K3NaC4N4 (space group Fmm2) by HSE06 hybrid DFT (remark: doubtful: it includes the strain energy of another functional's geometry) -> energy of mixing from NaCN and KCN in the Pmmn structure 9.032 meV/atom
orthorhombic Na<sub>3</sub>KC<sub>4</sub>N<sub>4</sub> (space group Fmm2) by HSE06 hybrid DFT (remark: doubtful: it includes the strain energy of another functional's geometry) -> energy of mixing from NaCN and KCN in the Pmmn structure 9.073 meV/atom